Q: What does r²SCAN+rVV10 give for the band of the C-C stretch of CH3 bonded to C (mixed with the N-C stretch of CH2 bonded to C and N; the lower in wavenumber of 2 such; 2 modes per cell) at the reacting site after the step O-H* + O-Hf(NEtMe)3* → (O)2Hf(NEtMe)2* + HNEtMe (earlier: Hf(NEtMe)4 binds at O-H and loses NEtMe as HNEtMe) on a-SiO2 terminated by OH at an areal density of 4.1 nm⁻² (lateral cell size 1.5 nm²) (remark: one small patch, and a learned potential made the glass; the product may have lower forms)?
A: The mean length of the stretching bonds is 1.525 Å, the Cartesian force constant between the bond's two atoms (along the bond) is 17.6 eV/Å² and the share of the named motion in the band is 31 %.

Task: estimate the r²SCAN+rVV10 result for the band of the C-H stretch of CH bonded to two C and Pt (the higher in wavenumber of 2 such; 3 modes per cell) at the reacting site after the step Pt(MeCp)Me3 → Pt(MeCp)Me2* + Me* on Ru(0001), with a quarter layer of O in hcp hollows (2×2) (1.0 nm² cell) (remark: the product may have lower forms).
Answer: mean length of the stretching bonds 1.081 Å and Cartesian force constant between the bond's two atoms (along the bond) 33.9 eV/Å²

Q: What does DFT (PBEsol) give for the band of the C-H stretch of CH3 bonded to N (the lower in wavenumber of 2 such; one mode per cell) at the reacting site after the step SiMe3(NMe2) → SiMe3* + NMe2* on Si3N4(0001) (β phase, clean surface) (lateral cell size 1.5 nm²) (remark: the product may have lower forms)?
A: The mean length of the stretching bonds is 1.112 Å.

Task: estimate the r²SCAN+rVV10 result for the band of the O-H stretch of OH bonded to Ga (one mode per cell) at the reacting site before the step O-H* + SiMe3(NMe2) → O-SiMe3* + HNMe2 on a-InGaZnO4 terminated by OH at an areal density of 6.9 nm⁻² (lateral cell size 1.2 nm²) (remark: one small patch, and a learned potential made the glass).
Answer: mean length of the stretching bonds 0.961 Å and Cartesian force constant between the bond's two atoms (along the bond) 50.2 eV/Å²

Q: What does rev-vdW-DF2 give for the band of the Si-H stretch of SiH3 bonded to C (2 modes per cell) at the reacting site after the step Si2H6(g) → SiH3* + SiH3* (at the two atoms of one dimer (bare Si and bare C)) on otherwise H-terminated Si(001)-2×1 (lateral cell size 2.4 nm²) (remark: the product may have lower forms)?
A: The mean length of the stretching bonds is 1.498 Å.